DFT results

According to PET-OMAD-S (machine-learned potential), γ-TiAl in P4/mmm (+1.5% biaxial strain in the (001) plane) has an E_strained − E_unstrained of 2.799 meV atom⁻¹ and a ⟨σ_∥⟩ (tension positive) of 1.800 GPa.
According to MACE-MPA-0 (machine-learned potential), TiVB2 in P4/mmm has an E_form of -0.40 eV/atom.
At the revTPSS level, Tl2InGaSe4 in I-42m shows a volume per atom of 26.8 A^3/atom.
According to DFT-PBEsol, ZrSiC2 in P3m1 has an E_form of -0.01 eV/atom.
According to DFT-PBEsol, CsCdH3 in Pm-3m (remark: without LO-TO splitting) has a highest-frequency Γ mode without LO–TO splitting of 897 cm⁻¹.
According to DFT (LDA), tetragonal TaSi2C3 in I-4m2, tetragonal has an electronic density of states near the Fermi level (within about 0.2 eV) of 0.354 states/eV per atom, a G_H of 83.10 GPa, a Young's modulus E in the Hill approximation of 221.2 GPa, a single-crystal elastic constant C11 of 406.9 GPa, a single-crystal elastic constant C12 of 78.50 GPa and a single-crystal elastic constant C13 of 164.8 GPa.
According to DFT-PBEsol, tetragonal NbTi2ZrN4 in P4mm, tetragonal has a B_0 of 292 GPa.
According to BKS (force field), α-quartz SiO2 in P3121 (+1.2% biaxial strain in the (0001) plane) has an E_strained − E_unstrained of 1.056 meV atom⁻¹ and a ⟨σ_∥⟩ (tension positive) of 1.086 GPa.